Calculated properties

the mean of r2SCAN and BEEF-vdW gives O adsorbed on monolayer Pd on Au(111) an adsorption energy E_ads of O at 1/4 monolayer of -1.31 eV, an adsorption energy of oxygen on increasing the coverage from 1/4 to 1/2 ML of -0.96 eV, an E_ads(O) from 1/2 to 1 ML of 0.28 eV, a work function change at 1/4 ML of 0.52 eV, a ν(O–surface) at 1/4 ML coverage of 381 cm^-1 and an energy of interchanging the first and second layers of the O-covered surface of 0.32 eV atom⁻¹.
HSE06 (free layers: 3, k points: 12, layers: 6, vacuum ang: 18) gives oxygen on a monolayer of Rh on Ru on Os(0001) an adsorption energy E_ads of O at 1/4 monolayer of -2.00 eV and a work function change at 1/4 ML of 0.61 eV.